First-principles data

When monoclinic C8H7ClO3 [P2_1] is calculated with HSE06, the calculated smallest direct gap is 4.96 eV and the calculated SOC-corrected band gap is 4.96 eV.
When monoclinic C6H10N2Na2O10S2Zn [P2_1/c] is calculated with r2SCAN+rVV10, the c-axis hole mass m_h,c is 6.5 m₀ and the hole eff. mass (b direction) is 7.7 m₀.
When recoil-free γ-ray resonance absorption by tin-119 in monoclinic Sn4AsTe2S [P2/m] is calculated with r2SCAN+rVV10, the mean IS (vs. CaSnO3 or SnO2) is 3.26 mm/s.
We ran HSE06 on orthorhombic Sr3CrN3 [Cmcm] and found that its calculated band gap is 1.52 eV.
When orthorhombic Ti5TaAl2 [Pbam] is calculated with r²SCAN, the electron occupation of the 3d subshell per titanium atom is 2.9, the occupied Ti 3d band centre relative to E_F is -1.40 eV, the electron occupation of the 5d subshell per tantalum atom is 4.2, the occupied Ta 5d band centre relative to E_F is -1.88 eV, the electron occupation of the 3p subshell per aluminum atom is 2.6 and the occupied Al 3p band centre relative to E_F is -2.69 eV.
When tetragonal ordered Mg0.75Zn0.25Ag [I4/mmm] is calculated with r²SCAN, the ω_p is 8.22 eV, the rms band velocity at the Fermi level is 13.2 ×10⁵ m/s, the figure of merit ρ_0λ is 9.78 ×10⁻¹⁶ Ω m², the smallest principal plasma frequency is 8.03 eV, the maximum plasma frequency is 8.32 eV and the ρλ product along the best axis is 9.53 ×10⁻¹⁶ Ω m².
We ran r2SCAN+U+rVV10 on Rb2AgCuCl6 [I4/mmm] and found that its Bader partial charge averaged over Rb sites is 0.88 e, its Bader partial charge averaged over Ag sites is 0.82 e, its Bader partial charge averaged over Cu sites is 0.94 e and its Bader partial charge averaged over Cl sites is -0.59 e.
We ran r2SCAN+rVV10 on triclinic C12H8Br2CoN4 [P-1] and found that its average Bader volume of Co is 10.6 Å³, its average Bader volume of C is 10.5 Å³, its average Bader volume of N is 18.0 Å³, its average Bader volume of H is 6.0 Å³ and its average Bader volume of Br is 33.5 Å³.